First-principles data

1. Zr-doped zinc-blende ZnO (2.08% of cation sites) with 2.08% compensating cation vacancies, stress-free, one quasi-random Zn46ZrO48 cell: r2SCAN+rVV10 volume per cation site 23.54 Å³
2. wurtzite Al0.67Sc0.33N co-doped with Si on 2.08% of cation sites and C on 2.08% of anion sites, stress-free, one quasi-random Al31Sc16SiCN47 cell, uniform polarization reversal through the layered hexagonal structure: r2SCAN+rVV10 volume per cation site (at the transition state) 21.93 Å³, c/a ratio (at the transition state) 1.282, calculated band gap (at the transition state) 1.9 eV
3. polar orthorhombic (Pca21) Hf0.5Zr0.5O2 with Sn on 6.25% of the cation sites, (111) film at +2% biaxial strain, one quasi-random Hf15Zr15Sn2O64 cell, uniform polarization reversal through the tetragonal structure: r2SCAN+rVV10 volume per cation site (at the transition state) 34.06 Å³, calculated band gap (at the transition state) 4.5 eV
4. polar orthorhombic ZrO2 (space group Pca2_1) with 3.12% of the cations replaced by La and 3.12% by V, stress-free, one quasi-random Zr30LaVO64 cell, uniform polarization reversal through the tetragonal structure: r2SCAN+rVV10 volume per cation site (at the transition state) 34.39 Å³, calculated band gap (at the transition state) 2.5 eV
5. Be-Sn co-doped wurtzite GaN with 12.5% Be and 12.5% Sn on the cation sites, stress-free, one quasi-random Ga36Be6Sn6N48 cell, uniform polarization reversal through the layered hexagonal structure: r2SCAN+rVV10 volume per cation site (at the transition state) 22.53 Å³, c/a ratio (at the transition state) 1.475, calculated band gap (at the transition state) 0.9 eV
6. wurtzite AlN with Fe on 4.17% of the cation sites, stress-free, one quasi-random Al46Fe2N48 cell, uniform polarization reversal through the layered hexagonal structure: r2SCAN+rVV10 volume per cation site (at the transition state) 19.71 Å³, c/a ratio (at the transition state) 1.305, calculated band gap (at the transition state) 1.4 eV
7. Ca-Hf co-doped wurtzite AlN with 16.7% Ca and 16.7% Hf on the cation sites, (0001) film at -1% biaxial strain, one quasi-random Al32Ca8Hf8N48 cell, uniform polarization reversal through the layered hexagonal structure: r2SCAN+rVV10 volume per cation site (at the transition state) 21.80 Å³, c/a ratio (at the transition state) 1.447, calculated band gap (at the transition state) 1.3 eV